Crystal  System  Theory  Remark  Energy of the initial state with respect to the neutral site plus free NH$_{3}$ [eV]
interfacial O vacancy in the SiO$_{2}$/Si(001) model 3  5.7 Å into the amorphous SiO2 from interface 1, total charge 0, reaction: Si-Si + NH3 → Si-NH2 + H-Si  r²SCAN  one path at one site in one model; an end point may not be fully relaxed; may include a change elsewhere in the stack; the path dips below its start; not checked against measurements  -0.39